First-principles data

Task: estimate the HSE06 result for BiFeO3 in R3m.
Answer: calculated bandgap 3.56 eV

Task: estimate the r²SCAN result for ordered Mg₀.₅Zn₀.₅O in P3m1, trigonal (pressurized to 15 GPa) (remark: without LO-TO splitting).
Answer: highest phonon wavenumber at q = 0 (without LO–TO splitting) 638 cm⁻¹

Q: What does PBEsol give for zirconium orthogermanate in Cmmm, orthorhombic (uniaxially strained by +3% along [100]) (remark: doubtful)?
A: The static εr is 26.1.

Task: estimate the PBE+U result for Ba₄EuHf₄S₁₃ in I4/mmm, tetragonal.
Answer: lattice parameter a 4.986 Å and unit-cell parameter c 45.52 Å